{"formula": "the transition state of the gas-phase abstraction Ta(CH3)3Cl2 + H → Ta(CH2)(CH3)2Cl2 + H2", "case": "doublet path", "xc": "ωB97X-D3(BJ)", "d(C–H) of the breaking bond [Å]": 1.33, "MBO of the breaking C–H bond": 0.50, "H···H distance (forming bond) [Å]": 0.97, "H-H Mayer bond order (forming bond)": 0.46}